At the r2SCAN level, H interstitial in amorphous InGaZnO4 (cooling rate 3 K/ps) (charge 0, with H bonded to In at 2.02 Å, Ga at 2.13 Å, and 2.24 Å from the nearest O) (remark: a learned potential made the glass) shows a net charge on H by Bader partitioning of -0.11 e.
At the DD-r2SCAN + one-dimensional multiphonon theory with HSE06 coupling level, Nb on Si's site in alpha-quartz SiO2 (space group P3221) (net spin 1 μB at charge 0 and 2 μB at charge -1) (remark: other routes probably dominate; such values missed their lab check badly, and real capture can be far faster) shows a direct nonradiative multiphonon electron capture cross section at T = 300 K, initial charge state 0 of 1.2e-20 cm².